Calculated properties

- Mn$_{5}$As$_{4}$ (space group Cmc2$_{1}$, #36): r2SCAN+DMFT at 600 K with no U on the anions and a fixed double counting daylight transmittance of a metal's 10 nm film by DMFT 25 %, paramagnet's gap in DMFT's optics 0.0 eV, weight of the conductivity under 0.5 eV by DMFT, as a share of the bands' 74 %, absorption coefficient at 5000 nm by DMFT 19.4 per μm, reflectance at 5000 nm by DMFT 77 %, solar absorptance of a flat surface by DMFT 44.9 %
- FeMn$_{3}$ (space group Pmmm, #47): r2SCAN+DMFT at 600 K with a fixed double counting daylight transmittance of a metal's 10 nm film by DMFT 18 %, paramagnet's gap in DMFT's optics 0.0 eV, weight of the conductivity under 0.5 eV by DMFT, as a share of the bands' 51 %, absorption coefficient at 5000 nm by DMFT 31.6 per μm, reflectance at 5000 nm by DMFT 85 %, solar absorptance of a flat surface by DMFT 31.4 %
- BaCoTeO6 (space group P312): PBEsol+DMFT at 600 K with no U on the anions (remark: as a metal, which may be false) daylight transmittance of a metal's 10 nm film by DMFT 72 %, weight of the conductivity under 0.5 eV by DMFT, as a share of the bands' 18 %, solar absorptance of a metal's flat surface by DMFT 80 %, absorption coefficient at 633 nm by DMFT 11.2 per μm, reflectance at 633 nm by DMFT 20 %, gap of the paramagnet in DMFT's optics 0.0 eV
- Ga$_{6}$Mn$_{2}$Zr$_{3}$ (space group Pmmn, #59): r2SCAN+DMFT at 600 K with a fixed double counting daylight transmittance of a metal's 10 nm film by DMFT 23 %, paramagnet's gap in DMFT's optics 0.0 eV, weight of the conductivity under 0.5 eV by DMFT, as a share of the bands' 99 %, absorption coefficient at 5000 nm by DMFT 22.1 per μm, reflectance at 5000 nm by DMFT 80 %, solar absorptance of a flat surface by DMFT 45.2 %
- tau-boride Co$_{21}$Nb$_{2}$B$_{6}$: r2SCAN+DMFT at 600 K with a fixed double counting daylight transmittance of a metal's 10 nm film by DMFT 19 %, paramagnet's gap in DMFT's optics 0.0 eV, weight of the conductivity under 0.5 eV by DMFT, as a share of the bands' 89 %, absorption coefficient at 5000 nm by DMFT 32.3 per μm, reflectance at 5000 nm by DMFT 86 %, solar absorptance of a flat surface by DMFT 38.1 %
- IrFe$_{3}$Zr$_{2}$ (space group R$\bar{3}$m, #166): r2SCAN+DMFT at 600 K with a fixed double counting daylight transmittance of a metal's 10 nm film by DMFT 16 %, paramagnet's gap in DMFT's optics 0.0 eV, weight of the conductivity under 0.5 eV by DMFT, as a share of the bands' 96 %, absorption coefficient at 5000 nm by DMFT 28.1 per μm, reflectance at 5000 nm by DMFT 84 %, solar absorptance of a flat surface by DMFT 33.8 %